Computed values

Crystal; System; Method; Remark; Result
Ge–Si bond oxidation in Ge(SiH3)3-SiH3 (SiGe model cluster) by aqueous HO2⁻; stepwise oxidative pathway, 1 M etchant, 3 added explicit waters; ωB97M-V/SMD//B3LYP-D4; this method missed its lab check; G_IM2 − ΣG(isolated reactants) at 25 °C (bond-cleaved intermediate with the vacated site unoccupied) -4.9 kJ mol⁻¹
wet-etch step in which HF in water breaks the Si-O bond of the SiO2 cluster model SiF3-OSi(OH)3; associative path, 1 extra explicit water, 1 M etchant; r2SCAN-D4/SMD//B3LYP-D4; "this method missed its lab check; a structure keeps a stray imaginary mode"; ΔG(IM2) relative to isolated reactants (adduct, T = 25 °C) 17.8 kJ mol⁻¹